DFT results

Q: What does rev-vdW-DF2 give for CH4 adsorbed on the Cu(111) surface?
A: The change in zero-point energy upon adsorption is 0.02 eV, the net atoms-in-molecules (AIM) charge of the adsorbate is -0.02 e, the Δφ on adsorption at 0.9 nm² per adsorbate is -0.09 eV and the harmonic ν_max of the adsorbate is 3051 1/cm.

Task: estimate the rev-vdW-DF2 result for CO2 on Mo/N-terminated β-Mo2N(001).
Answer: change in zero-point energy upon adsorption 0 eV, net atoms-in-molecules (AIM) charge of the adsorbate -1.19 e, Δφ on adsorption at 1.08 nm² per adsorbate 0.56 eV and harmonic ν_max of the adsorbate 1216 1/cm

Q: What does rev-vdW-DF2 give for CH3CH(CH3)CH3 adsorbed on Si-terminated tetragonal WSi2(112)?
A: The change in zero-point energy upon adsorption is 0.01 eV, the net atoms-in-molecules (AIM) charge of the adsorbate is -0.05 e, the Δφ on adsorption at 1.24 nm² per adsorbate is -0.05 eV and the harmonic ν_max of the adsorbate is 2991 1/cm.

Task: estimate the rev-vdW-DF2 result for HBr* on γ-TiAl(110) with Al termination.
Answer: change in zero-point energy upon adsorption 0 eV, net atoms-in-molecules (AIM) charge of the adsorbate -0.16 e, Δφ on adsorption at 1.37 nm² per adsorbate 0.26 eV and harmonic ν_max of the adsorbate 1899 1/cm

Task: estimate the rev-vdW-DF2 result for HCN adsorbed on the Ru(10-11) surface.
Answer: change in zero-point energy upon adsorption 0.04 eV, net atoms-in-molecules (AIM) charge of the adsorbate -0.78 e, Δφ on adsorption at 0.93 nm² per adsorbate -0.10 eV and harmonic ν_max of the adsorbate 2954 1/cm

Task: estimate the rev-vdW-DF2 result for SiF3N(CH3)2 on Si-terminated h-MoSi2(10-11).
Answer: change in zero-point energy upon adsorption 0.02 eV, net atoms-in-molecules (AIM) charge of the adsorbate -0.04 e, Δφ on adsorption at 1.07 nm² per adsorbate -0.18 eV and harmonic ν_max of the adsorbate 3015 1/cm

Q: What does rev-vdW-DF2 give for CH2NH adsorbed on the Rh(111) surface?
A: The change in zero-point energy upon adsorption is 0.06 eV, the net atoms-in-molecules (AIM) charge of the adsorbate is -0.28 e, the Δφ on adsorption at 1.01 nm² per adsorbate is -0.56 eV and the harmonic ν_max of the adsorbate is 3328 1/cm.

Task: estimate the rev-vdW-DF2 result for the CH3Cl–TiSi2(131) adsorption system (Strukturbericht C54 substrate, Si/Ti termination, Miller indices in the a < b < c setting).
Answer: change in zero-point energy upon adsorption 0.03 eV, net atoms-in-molecules (AIM) charge of the adsorbate -0.03 e, Δφ on adsorption at 1.11 nm² per adsorbate -0.58 eV and harmonic ν_max of the adsorbate 3090 1/cm

Task: estimate the rev-vdW-DF2 result for BHCl2 adsorbed on Mo(321) (remark: some starts fell apart, so it may be short-lived).
Answer: change in zero-point energy upon adsorption -0.01 eV, net atoms-in-molecules (AIM) charge of the adsorbate -0.95 e, Δφ on adsorption at 1.11 nm² per adsorbate -0.02 eV and harmonic ν_max of the adsorbate 2004 1/cm

Q: What does rev-vdW-DF2 give for AlCpI2 adsorbed on Al-terminated Al3Ta(110)?
A: The change in zero-point energy upon adsorption is -0.02 eV, the net atoms-in-molecules (AIM) charge of the adsorbate is -1.04 e, the Δφ on adsorption at 1.4 nm² per adsorbate is 0.00 eV and the harmonic ν_max of the adsorbate is 3131 1/cm.

Q: What does rev-vdW-DF2 give for CHCCHCHCCH adsorbed on W(110)?
A: The change in zero-point energy upon adsorption is 0.06 eV, the net atoms-in-molecules (AIM) charge of the adsorbate is -2.41 e, the Δφ on adsorption at 1.14 nm² per adsorbate is -0.59 eV and the harmonic ν_max of the adsorbate is 3045 1/cm.

Task: estimate the rev-vdW-DF2 result for MeCpH adsorbed on Al/Sc-terminated Al3Sc(111) (MeCpH: 1-methylcyclopentadiene).
Answer: change in zero-point energy upon adsorption 0 eV, net atoms-in-molecules (AIM) charge of the adsorbate -1.28 e, Δφ on adsorption at 1.16 nm² per adsorbate -0.63 eV and harmonic ν_max of the adsorbate 3074 1/cm